## tetragonal Rh-Pt-Zn compound RhPt2Zn3 (P4/mmm, no. 123)
DFT-r2SCAN results
principal EFG component V_zz at the Rh site: 1.54 ×10²¹ V/m²
rhodium electric field gradient (EFG) asymmetry parameter: 0.00

## tetragonal FGdS (P4/nmm, no. 129)
DFT-r2SCAN results
principal EFG component V_zz at the Gd site: 3.41 ×10²¹ V/m²
gadolinium electric field gradient (EFG) asymmetry parameter: 0.01
absolute value of eQV_zz/h at the gadolinium nucleus: 105 MHz
highest Gd NQR frequency: 52.4 MHz
principal EFG component V_zz at the S site: -2.69 ×10²¹ V/m²
sulfur electric field gradient (EFG) asymmetry parameter: 0.00

## hexagonal MgCo6P4 (magnesium cobalt phosphide) (P-6m2, no. 187)
DFT-r2SCAN results
principal EFG component V_zz at the Mg site: -0.34 ×10²¹ V/m²
magnesium electric field gradient (EFG) asymmetry parameter: 0.00
absolute value of eQV_zz/h at the magnesium nucleus: 1.62 MHz
highest Mg NQR frequency: 0.485 MHz

## MgFe4(PO4)4 (P-1)
r²SCAN+U results
principal EFG component V_zz at the Mg site: 1.73 ×10²¹ V/m²
magnesium electric field gradient (EFG) asymmetry parameter: 0.95
absolute value of eQV_zz/h at the magnesium nucleus: 8.32 MHz
highest Mg NQR frequency: 2.22 MHz

## HfRhCu (Cmcm)
DFT-r2SCAN results
principal EFG component V_zz at the Hf site: 12.3 ×10²¹ V/m²
hafnium electric field gradient (EFG) asymmetry parameter: 0.16
absolute value of eQV_zz/h at the hafnium nucleus: 1004 MHz
highest Hf NQR frequency: 215 MHz
principal EFG component V_zz at the Rh site: -5.07 ×10²¹ V/m²
rhodium electric field gradient (EFG) asymmetry parameter: 0.22

## Sr2MgZn2Sn2(PO4)4 (P1)
DFT-r2SCAN results
principal EFG component V_zz at the Mg site: 1.80 ×10²¹ V/m²
magnesium electric field gradient (EFG) asymmetry parameter: 0.79
absolute value of eQV_zz/h at the magnesium nucleus: 8.66 MHz
highest Mg NQR frequency: 2.37 MHz

## tetragonal CaCr2O6S2Sr4 (P-4m2, no. 115)
DFT-r2SCAN results
principal EFG component V_zz at the Ca site: -3.14 ×10²¹ V/m²
calcium electric field gradient (EFG) asymmetry parameter: 0.00
absolute value of eQV_zz/h at the calcium nucleus: 3.10 MHz
highest Ca NQR frequency: 0.664 MHz
principal EFG component V_zz at the Cr site: 6.74 ×10²¹ V/m²
chromium electric field gradient (EFG) asymmetry parameter: 0.01

## rhombohedral Cs3Ac3USe8 (cesium actinium uranium selenide) (R-3m, no. 166)
r²SCAN+rVV10 results
principal EFG component V_zz at the Cs site: -9.74 ×10²¹ V/m²
cesium electric field gradient (EFG) asymmetry parameter: 0.16
absolute value of eQV_zz/h at the cesium nucleus: 0.808 MHz
highest Cs NQR frequency: 0.173 MHz
principal EFG component V_zz at the Ac site: 16.1 ×10²¹ V/m²
actinium electric field gradient (EFG) asymmetry parameter: 0.26